| compound | space group | system | functional | remark | result |
|---|---|---|---|---|---|
| RbSrCl₃ | Pnma, #62 | - | r2SCAN+rVV10 | without LO-TO splitting | highest Γ-point phonon frequency 240 cm^-1 |
| SrPtN | P4/mmm, #123 | - | rev-vdW-DF2 | - | formation enthalpy -0.8 eV atom⁻¹ |
| SrZn5 | P6/mmm | - | r2SCAN+rVV10, from the optical spectrum | - | free-carrier plasma energy 6.07 eV |
| Mg₃V₂O₈ | Cmce, #64 | - | r²SCAN | - | net spin moment 0.0 Bohr magnetons per atom |
| RbIn4Br5 | P4/mmm | - | r²SCAN | - | lowest hole effective mass in any crystal direction 0.45 m_0; effective hole mass m_h* along the direction of largest mass 4.43 m_0; hole density-of-states effective mass 1.10 m_0; separation ΔE between the top valence band and the next lower band at the hole band edge 0.59 eV; smallest energy separation to the next band among states near the valence band maximum 0.39 eV; absolute VBM offset between spin channels 0.00 eV |
| ScGeAsS2 | Pmn21 | temperature: 300 | Boltzmann equation in PBEsol | - | directionally averaged lattice thermal conductivity κ_l at 300 K from the phonon BTE with PBEsol force constants 5.59 W m⁻¹ K⁻¹ |
| ZrCo₂B₂ | I4/mmm, #139 | - | r²SCAN | - | crystal density 7.50 g/cm³; E_hull (compound itself excluded from the hull) 25 meV per atom; cohesive energy (E_coh) 6.12 eV atom⁻¹; density of states at the Fermi level 0.34 per eV per atom |
| LaCuO₃ | R-3c, #167 | - | PBEsol | - | crystal density 7.38 g/cm³; density of states at the Fermi level 0.28 per eV per atom |